DFT results

[DFT-r2SCAN] CrCo2PdN (P4/mmm), +2.4% uniaxial strain along [001] (remark: doubtful: two programs disagree under PBEsol): energy relative to the unstrained cell = 1.669 meV/atom, uniaxial stress, positive in tension = 2.521 GPa